Relaxed structures from a DFT study of Na on Al's site at the threading screw (c-type) dislocation in AlN (P63mc)

They can include metastable forms and reference structures, such as a clean host or a free molecule. Learned potentials proposed many of the starting structures, and made any amorphous part.

The host after the guest has left (336 Al and 336 N atoms), relaxed in r2SCAN:
672
Lattice="17.0646 -18.8737 2.4891 20.2065 18.8737 -2.4891 0 0 9.9566" pbc="T T T"
N 26.64 11.676 -1.413
N 17.361 11.696 -1.324
N 15.81 14.399 -1.336
N 20.446 11.703 -1.197
N 23.543 11.7 -1.229
N 18.889 14.418 -1.091
Al 14.226 9.897 -1.01
N 21.999 14.407 -1.048
Al 26.664 9.873 -0.868
Al 15.789 7.227 -0.811
Al 17.338 9.9 -0.757
Al 15.786 12.581 -0.833
N 20.441 17.113 -0.808
Al 25.085 7.21 -0.73
Al 23.547 9.896 -0.681
Al 25.116 12.575 -0.672
Al 18.881 7.2 -0.632
Al 21.983 7.202 -0.603
Al 20.439 9.897 -0.643
Al 18.888 12.596 -0.615
Al 22 12.589 -0.569
Al 17.329 4.506 -0.539
Al 23.521 4.513 -0.485
Al 17.319 15.296 -0.507
Al 20.423 4.505 -0.443
Al 20.445 15.282 -0.394
Al 18.879 1.808 -0.21
Al 21.962 1.811 -0.189
N 4.921 4.516 -0.113
Al 1.82 0.881 0.08
Al 4.906 0.882 0.086
Al 36.004 0.868 0.123
N 7.981 4.623 0.096
Al 14.121 -0.931 0.208
Al 23.56 -0.871 0.152
Al 32.895 0.883 0.168
N 9.333 2.08 0.176
N 32.818 4.47 0.17
Al 26.711 -0.889 0.318
Al 7.942 0.927 0.251
N 9.595 7.217 0.406
Al 15.773 -3.589 0.501
Al 25.119 -3.559 0.544
Al 6.457 3.6 0.478
N 11.069 -4.514 0.603
N 11.154 4.511 0.594
N 11.152 9.895 0.552
N 29.799 -4.507 0.691
Al 11.058 1.495 0.679
N 29.699 4.404 0.675
Al 12.669 -3.541 0.828
Al 31.327 3.441 0.837
Al 7.978 6.356 0.809
N 12.703 7.207 0.769
Al 26.642 -6.272 0.898
Al 28.193 -3.556 0.919
Al 9.446 3.776 0.885
N 28.182 7.161 0.881
N 14.257 9.889 0.89
N 12.865 1.961 1.046
N 26.632 9.864 1.033
N 7.978 -4.496 1.058
N 14.271 4.554 1.109
N 15.807 7.208 1.09
N 17.359 9.892 1.143
N 15.828 12.568 1.068
Al 11.131 -6.3 1.179
N 9.562 -1.747 1.225
N 26.59 4.494 1.173
Al 11.112 6.309 1.174
N 25.064 7.191 1.168
N 23.533 9.898 1.22
N 25.092 12.59 1.231
Al 9.569 -9.009 1.318
Al 29.732 -6.29 1.284
N 4.899 -4.479 1.348
Al 29.772 6.222 1.253
N 18.888 7.183 1.269
N 21.976 7.189 1.299
Al 12.668 8.998 1.327
N 20.441 9.898 1.258
N 18.904 12.607 1.286
N 21.996 12.603 1.331
N 17.33 4.473 1.361
N 23.51 4.481 1.415
N 17.354 15.311 1.395
Al 9.566 -3.629 1.514
N 6.43 -1.779 1.528
N 31.237 -1.779 1.516
N 20.42 4.476 1.459
Al 28.221 8.956 1.466
Al 14.234 11.673 1.479
N 20.455 15.305 1.506
Al 8.016 -6.312 1.554
N 34.382 -1.731 1.603
N 15.757 1.744 1.594
N 24.992 1.763 1.641
N 27.964 1.765 1.559
Al 12.695 3.68 1.567
Al 14.227 6.343 1.587
Al 15.784 9.001 1.633
Al 31.278 -3.674 1.656
N 3.348 -1.771 1.665
N 18.861 1.766 1.691
N 21.951 1.77 1.714
Al 28.152 3.602 1.691
Al 26.642 6.302 1.662
Al 25.096 8.984 1.73
Al 26.653 11.64 1.669
Al 17.323 6.295 1.829
Al 18.888 8.986 1.813
Al 21.991 8.993 1.848
Al 17.348 11.672 1.759
Al 23.551 11.684 1.849
Al 15.811 14.318 1.774
Al 6.469 -3.615 1.917
Al 15.759 3.603 1.929
Al 20.429 6.294 1.933
Al 23.534 6.298 1.885
Al 20.445 11.688 1.88
N 17.308 -0.936 2.006
N 20.443 -0.927 2.006
Al 29.416 0.456 2.011
N 1.811 0.924 1.98
N 4.908 0.929 1.991
N 35.967 0.93 2.02
Al 25.073 3.604 2.003
Al 18.894 14.383 1.981
Al 22.003 14.379 2.029
Al 3.355 -3.601 2.075
N 14.097 -0.983 2.129
N 23.587 -0.929 2.062
N 7.946 0.938 2.115
N 32.781 1.037 2.097
Al 18.866 3.599 2.096
Al 21.97 3.602 2.12
N 26.78 -0.961 2.224
Al 7.884 -0.89 2.224
Al 10.674 -0.728 2.205
Al 14.126 0.94 2.199
N 18.877 -14.371 2.319
N 18.881 -3.613 2.272
N 22.008 -3.606 2.296
Al 4.894 -0.913 2.333
Al 32.847 -0.825 2.253
Al 26.495 0.9 2.34
Al 20.456 17.067 2.278
N 15.755 -14.376 2.396
N 20.439 -6.288 2.448
N 15.756 -3.626 2.397
N 25.137 -3.606 2.447
Al 1.797 -0.909 2.368
Al 35.952 -0.907 2.369
Al 17.303 0.905 2.353
Al 20.41 0.908 2.396
Al 23.491 0.914 2.411
N 10.968 0.989 2.438
N 6.476 3.624 2.384
N 17.317 -11.689 2.503
N 20.432 -11.67 2.48
N 18.878 -8.987 2.519
N 17.321 -6.304 2.496
N 23.56 -6.281 2.549
N 23.528 -11.63 2.605
N 15.763 -9.013 2.628
N 21.988 -8.963 2.557
N 30.23 -1.298 2.618
N 14.191 -11.698 2.677
N 25.108 -8.969 2.741
N 14.208 -6.352 2.692
N 12.64 -3.693 2.733
Al 15.745 -1.776 2.737
Al 18.88 -1.784 2.681
Al 22.01 -1.778 2.706
Al 3.362 1.785 2.667
Al 34.412 1.797 2.747
N 9.551 3.698 2.744
N 8.024 6.333 2.709
Al 20.429 -15.291 2.846
N 26.671 -6.29 2.8
N 28.255 -3.651 2.841
Al 25.162 -1.775 2.825
Al 6.438 1.787 2.772
N 31.262 3.587 2.788
Al 17.327 -15.295 2.854
N 12.636 -9.012 2.88
Al 20.444 -4.471 2.926
Al 14.225 -15.306 2.995
Al 18.881 -12.593 3.023
N 11.067 -11.713 2.984
Al 17.335 -4.483 2.975
Al 23.558 -4.462 3.017
Al 9.491 1.851 3.045
Al 4.912 4.493 2.962
Al 15.776 -12.602 3.117
Al 21.976 -12.577 3.076
Al 17.336 -9.901 3.139
Al 20.434 -9.878 3.107
Al 18.889 -7.182 3.074
Al 21.989 -7.162 3.106
N 11.084 -6.317 3.081
Al 28.433 -1.854 3.125
N 11.153 6.282 3.075
Al 23.523 -9.853 3.226
N 9.531 -9.01 3.217
Al 15.792 -7.216 3.193
N 29.781 -6.312 3.183
Al 14.245 -4.551 3.18
Al 7.977 4.529 3.228
Al 32.87 4.484 3.212
N 29.731 6.28 3.156
N 12.702 8.976 3.229
Al 14.225 -9.91 3.316
Al 25.089 -7.169 3.284
Al 26.65 -4.48 3.274
Al 12.73 -1.97 3.321
Al 31.278 1.822 3.31
Al 12.662 -12.621 3.354
N 9.426 -3.735 3.383
N 28.188 8.972 3.368
N 14.263 11.667 3.38
Al 26.63 -9.869 3.481
Al 12.678 -7.221 3.475
N 7.958 -6.342 3.454
N 31.379 -3.699 3.525
N 12.663 3.521 3.466
N 28.092 3.707 3.55
N 14.241 6.273 3.482
Al 9.562 7.202 3.478
N 15.803 8.976 3.533
Al 11.117 -9.926 3.615
Al 28.183 -7.19 3.597
N 26.6 6.321 3.559
N 25.073 8.992 3.629
Al 11.117 9.892 3.633
N 26.634 11.661 3.57
Al 11.102 -4.528 3.668
Al 11.069 4.5 3.692
N 17.338 6.268 3.728
N 18.899 8.976 3.714
N 21.987 8.988 3.749
N 17.367 11.67 3.659
N 23.544 11.699 3.75
N 15.841 14.329 3.672
Al 9.566 -7.227 3.837
Al 29.752 -4.551 3.784
N 6.431 -3.582 3.827
N 10.967 -1.385 3.801
N 29.567 1.028 3.806
N 15.776 3.56 3.82
Al 29.745 4.513 3.753
N 20.432 6.276 3.832
N 23.52 6.283 3.784
N 20.451 11.694 3.781
N 25.054 3.582 3.903
Al 12.656 7.194 3.86
N 18.909 14.398 3.881
N 22.006 14.405 3.931
N 3.342 -3.575 3.975
N 18.872 3.572 3.994
N 21.966 3.576 4.019
Al 28.213 7.184 3.957
Al 14.221 9.88 3.97
Al 31.385 -1.922 4.142
N 7.909 -0.873 4.072
N 32.908 -0.815 4.128
N 14.117 0.86 4.114
Al 26.66 9.866 4.114
Al 7.969 -4.606 4.173
Al 9.29 -2.065 4.206
N 4.886 -0.878 4.233
N 17.299 0.872 4.246
N 26.512 0.862 4.207
Al 27.99 1.96 4.218
Al 14.189 4.487 4.163
Al 15.767 7.19 4.168
Al 25.082 7.213 4.25
Al 17.335 9.877 4.225
Al 15.791 12.54 4.166
N 20.458 17.102 4.178
N 1.801 -0.879 4.269
N 35.974 -0.878 4.269
N 20.413 0.879 4.294
N 23.5 0.884 4.307
Al 12.45 1.763 4.273
Al 26.602 4.575 4.268
Al 18.874 7.189 4.346
Al 20.438 9.89 4.336
Al 23.545 9.896 4.299
Al 25.116 12.577 4.307
Al 4.902 -4.508 4.426
Al 17.302 4.493 4.437
Al 21.981 7.198 4.376
Al 18.893 12.581 4.363
Al 22.002 12.587 4.411
Al 20.418 4.5 4.535
Al 23.524 4.509 4.489
Al 17.342 15.258 4.472
N 15.811 -1.831 4.634
N 18.903 -1.811 4.58
N 22.026 -1.803 4.607
N 3.395 1.814 4.566
Al 15.698 1.799 4.613
N 34.475 1.843 4.634
Al 20.452 15.274 4.589
N 20.434 -15.258 4.747
Al 6.436 -1.813 4.664
N 25.182 -1.799 4.722
Al 34.399 -1.802 4.695
N 6.527 1.812 4.673
N 17.32 -15.257 4.755
N 20.458 -4.49 4.828
Al 3.352 -1.81 4.75
Al 18.85 1.806 4.761
Al 21.958 1.814 4.796
Al 25.044 1.831 4.751
N 14.205 -15.242 4.891
N 18.884 -12.573 4.924
N 17.341 -4.51 4.875
N 23.587 -4.479 4.921
N 9.705 1.86 4.902
N 4.947 4.508 4.866
N 15.766 -12.574 5.017
N 21.993 -12.561 4.978
N 17.335 -9.896 5.039
N 20.445 -9.874 5.009
N 18.895 -7.19 4.976
N 22.01 -7.171 5.008
N 23.553 -9.858 5.126
N 15.793 -7.237 5.093
N 14.272 -4.626 5.076
N 28.445 -1.769 5.081
Al 17.352 -0.887 5.077
Al 20.454 -0.883 5.08
Al 23.578 -0.874 5.122
Al 1.838 0.887 5.056
Al 4.946 0.881 5.075
Al 36.023 0.892 5.075
N 8.061 4.524 5.119
N 32.892 4.583 5.108
Al 17.328 -17.086 5.162
N 12.64 -12.576 5.247
N 14.208 -9.896 5.216
N 25.125 -7.177 5.185
N 26.7 -4.487 5.175
N 12.918 -2.087 5.155
Al 14.308 -0.935 5.233
Al 26.73 -0.842 5.215
Al 8.136 0.922 5.18
Al 33.013 0.886 5.225
N 31.513 1.999 5.223
Al 18.881 -14.391 5.397
N 26.665 -9.88 5.38
N 12.651 -7.221 5.378
Al 18.898 -3.579 5.351
Al 22.007 -3.568 5.375
N 9.611 7.211 5.376
Al 15.776 -14.392 5.479
N 11.089 -9.908 5.516
N 28.225 -7.201 5.497
Al 20.444 -6.269 5.527
Al 15.797 -3.604 5.463
Al 25.115 -3.552 5.537
Al 6.483 3.585 5.473
N 11.156 9.907 5.532
Al 17.335 -11.697 5.581
Al 20.432 -11.68 5.558
Al 18.888 -8.983 5.596
Al 21.985 -8.962 5.637
Al 17.344 -6.292 5.57
Al 23.549 -6.259 5.628
N 11.091 -4.516 5.568
N 11.176 4.509 5.586
N 29.71 4.523 5.635
Al 14.223 -11.7 5.746
Al 23.518 -11.656 5.693
Al 15.794 -9.016 5.706
N 9.537 -7.216 5.738
N 29.793 -4.542 5.669
Al 11.188 -1.511 5.653
Al 29.851 1.287 5.655
Al 25.087 -8.965 5.82
Al 14.269 -6.362 5.784
Al 9.58 3.532 5.807
Al 8.021 6.304 5.781
N 12.7 7.203 5.756
Al 26.646 -6.269 5.877
Al 12.802 -3.784 5.862
Al 28.203 -3.593 5.883
Al 31.393 3.759 5.852
N 28.177 7.198 5.86
N 14.252 9.903 5.869
Al 12.675 -9.013 5.957
N 9.377 -1.969 6.019
N 31.425 -1.97 6.029
N 14.259 4.489 6.045
N 26.638 9.894 6.014
Al 11.117 -11.703 6.062
Al 11.13 -6.317 6.144
N 7.967 -4.561 6.078
N 28.16 1.865 6.138
N 15.799 7.197 6.063
N 25.065 7.207 6.148
N 17.349 9.901 6.123
N 15.802 12.609 6.061
N 12.678 1.736 6.211
N 26.591 4.529 6.154
Al 11.111 6.292 6.165
N 18.886 7.189 6.247
N 20.44 9.901 6.237
N 23.534 9.906 6.198
N 25.1 12.604 6.207
Al 9.572 -9.01 6.293
Al 29.733 -6.309 6.271
N 4.9 -4.474 6.326
Al 29.829 -1.24 6.275
N 17.331 4.48 6.339
Al 29.765 6.287 6.259
N 21.977 7.193 6.276
Al 12.669 8.999 6.308
N 18.901 12.608 6.263
N 21.997 12.606 6.31
N 20.427 4.48 6.436
N 23.521 4.483 6.389
Al 28.22 8.984 6.45
N 17.352 15.305 6.368
Al 9.545 -3.69 6.539
N 15.809 1.774 6.517
Al 12.674 3.618 6.499
Al 14.221 6.304 6.541
Al 14.221 11.694 6.463
N 20.451 15.301 6.488
Al 8.011 -6.352 6.556
Al 31.315 -3.699 6.582
N 6.481 -1.751 6.561
N 34.395 -1.781 6.596
N 25.11 1.78 6.641
Al 28.172 3.638 6.6
Al 26.643 6.325 6.649
Al 15.776 8.999 6.607
Al 26.672 11.679 6.648
N 3.367 -1.769 6.652
N 18.885 1.773 6.662
N 21.987 1.778 6.692
Al 25.1 9.001 6.71
Al 17.333 11.692 6.735
Al 15.758 14.399 6.727
Al 17.322 6.3 6.806
Al 18.883 8.994 6.791
Al 21.992 8.997 6.826
Al 23.557 11.693 6.826
Al 6.476 -3.61 6.896
Al 15.766 3.609 6.906
Al 20.43 6.299 6.909
Al 23.538 6.304 6.86
Al 20.443 11.692 6.858
N 17.351 -0.933 6.984
N 20.46 -0.922 6.983
N 23.588 -0.918 7.022
N 1.852 0.923 6.955
N 4.958 0.93 6.969
N 36.058 0.923 6.971
Al 25.091 3.623 6.991
Al 18.883 14.384 6.962
Al 22.007 14.383 7.008
N 17.355 -17.053 7.056
Al 3.362 -3.6 7.058
N 14.305 -0.948 7.099
N 26.751 -0.91 7.119
N 33.121 0.855 7.075
N 8.16 0.975 7.1
Al 18.874 3.604 7.07
Al 21.981 3.608 7.1
Al 32.791 -0.967 7.248
Al 8.113 -0.949 7.168
N 30.435 0.306 7.16
Al 11.573 0.709 7.188
Al 14.359 0.879 7.211
Al 20.443 17.069 7.243
N 18.892 -14.369 7.298
N 18.895 -3.612 7.253
N 22.015 -3.6 7.275
Al 1.812 -0.91 7.347
Al 4.933 -0.911 7.316
Al 35.956 -0.913 7.33
Al 17.345 0.909 7.326
Al 26.728 0.977 7.294
N 15.774 -14.364 7.381
N 20.447 -6.29 7.427
N 15.779 -3.628 7.369
N 25.139 -3.576 7.434
N 11.278 -1.01 7.414
Al 20.437 0.913 7.37
Al 23.552 0.925 7.373
N 6.499 3.621 7.369
N 17.329 -11.683 7.482
N 20.444 -11.674 7.46
N 18.886 -8.987 7.498
N 22 -8.97 7.537
N 17.331 -6.306 7.472
N 23.567 -6.276 7.528
N 14.213 -11.663 7.649
N 23.554 -11.658 7.59
N 15.773 -9.002 7.607
Al 3.396 1.784 7.641
N 25.116 -8.967 7.72
N 14.224 -6.337 7.686
N 12.697 -3.708 7.722
Al 18.904 -1.781 7.664
Al 22.019 -1.768 7.685
Al 6.514 1.77 7.707
N 31.3 3.649 7.689
N 9.609 3.683 7.713
N 8.039 6.345 7.672
Al 17.341 -15.289 7.836
Al 20.446 -15.29 7.824
N 26.679 -6.268 7.773
N 28.254 -3.553 7.757
Al 15.817 -1.792 7.759
Al 25.147 -1.726 7.792
Al 31.617 1.789 7.751
Al 34.557 1.768 7.756
N 12.642 -8.996 7.859
Al 17.348 -4.488 7.95
Al 20.453 -4.471 7.906
Al 4.926 4.487 7.944
Al 14.236 -15.279 7.971
Al 18.89 -12.591 8.002
N 11.077 -11.681 7.97
N 11.088 -6.29 8.046
Al 23.565 -4.454 7.998
Al 12.759 -1.862 8.028
Al 15.785 -12.589 8.092
Al 21.989 -12.584 8.059
Al 17.343 -9.896 8.119
Al 20.441 -9.881 8.086
Al 18.896 -7.183 8.053
Al 21.997 -7.165 8.084
N 11.158 6.308 8.065
Al 23.537 -9.866 8.203
N 9.534 -8.984 8.196
Al 15.803 -7.209 8.18
N 29.776 -6.26 8.169
Al 14.274 -4.534 8.208
Al 26.662 -4.451 8.249
Al 28.121 -1.749 8.243
N 29.836 -0.756 8.166
Al 8.006 4.544 8.157
Al 32.879 4.475 8.229
N 29.721 6.238 8.161
N 12.708 8.995 8.206
Al 12.696 -12.556 8.342
Al 14.236 -9.889 8.296
Al 25.097 -7.162 8.262
Al 9.523 1.96 8.3
N 28.189 8.966 8.35
Al 12.682 -7.206 8.449
N 9.576 -3.533 8.438
N 12.814 3.723 8.368
N 14.281 6.331 8.442
N 14.263 11.685 8.359
Al 26.636 -9.873 8.459
N 7.995 -6.281 8.452
N 31.313 -3.504 8.509
N 28.057 3.603 8.498
N 26.6 6.308 8.544
Al 9.565 7.21 8.461
N 15.812 9.001 8.506
Al 11.12 -9.9 8.598
Al 28.187 -7.171 8.578
N 25.077 8.995 8.607
Al 11.12 9.899 8.609
Al 11.173 -4.509 8.666
Al 29.741 4.417 8.728
Al 11.141 4.519 8.652
N 17.348 6.282 8.708
N 18.899 8.987 8.691
N 21.987 8.993 8.726
Al 9.582 -7.202 8.829
Al 29.727 -4.467 8.751
N 6.458 -3.567 8.788
N 11.279 1.361 8.786
N 15.805 3.575 8.816
N 20.434 6.281 8.809
N 23.519 6.287 8.76
Al 12.674 7.214 8.825
N 25.037 3.586 8.887
Al 28.214 7.17 8.94
N 3.354 -3.574 8.957
N 18.886 3.574 8.969
N 21.966 3.579 8.998
Al 8.046 -4.496 9.132
N 8.118 -0.868 9.084
N 14.334 0.861 9.058
Al 9.78 -1.775 9.244
N 1.804 -0.883 9.247
N 4.933 -0.878 9.21
N 32.759 -0.932 9.191
N 35.944 -0.883 9.231
N 17.352 0.872 9.225
N 26.518 0.863 9.196
Al 12.953 2.052 9.19
Al 26.612 4.542 9.234
Al 14.268 4.595 9.162
N 20.423 0.877 9.268
N 23.487 0.875 9.263
Al 4.927 -4.494 9.402
Al 31.103 -1.779 9.459
N 3.366 1.813 9.54
Al 28.002 1.908 9.537
Al 6.535 -1.806 9.58
N 18.878 -1.81 9.565
N 22.01 -1.802 9.588
Al 29.987 0.699 9.578
N 6.446 1.827 9.602
N 31.469 1.835 9.603
N 17.336 -15.259 9.738
N 20.449 -15.257 9.724
Al 3.374 -1.807 9.719
N 15.734 -1.816 9.662
N 25.144 -1.789 9.704
Al 34.361 -1.81 9.653
Al 15.803 1.805 9.655
Al 25.027 1.817 9.697
N 34.462 1.798 9.652
N 20.449 -4.489 9.807
N 14.215 -15.267 9.876
N 18.886 -12.57 9.903
N 17.318 -4.502 9.854
N 23.58 -4.482 9.899
N 12.554 -1.868 9.886
N 15.767 -12.572 9.992
N 21.999 -12.565 9.959
N 17.328 -9.887 10.019
N 20.444 -9.873 9.987
N 18.886 -7.186 9.955
N 22.006 -7.171 9.985
N 28.222 -1.897 10.032
Al 17.375 -17.092 10.142
N 23.552 -9.858 10.101
N 15.768 -7.207 10.078
N 14.194 -4.528 10.099
N 26.701 -4.511 10.149
Al 17.316 -0.885 10.066
Al 20.439 -0.884 10.059
N 12.652 -12.582 10.244
N 14.205 -9.892 10.197
N 25.122 -7.181 10.162
N 12.635 -7.214 10.348
Al 18.885 -3.579 10.329
Al 18.891 -14.389 10.375
N 26.667 -9.874 10.359
Al 22.002 -3.569 10.352
Al 15.783 -14.391 10.452
Al 20.435 -11.68 10.536
N 11.084 -9.915 10.497
N 28.228 -7.193 10.475
Al 20.439 -6.268 10.504
Al 17.334 -11.693 10.559
Al 18.885 -8.98 10.575
Al 21.984 -8.962 10.613
Al 17.333 -6.284 10.553
Al 23.547 -6.261 10.604
Al 14.229 -11.696 10.735
Al 23.525 -11.656 10.662
Al 15.783 -8.999 10.687
N 9.54 -7.209 10.726
Al 25.085 -8.966 10.796
Al 14.228 -6.309 10.757
Al 12.67 -9.008 10.936
Al 11.11 -11.72 11.045
N 17.334 -17.067 12.044
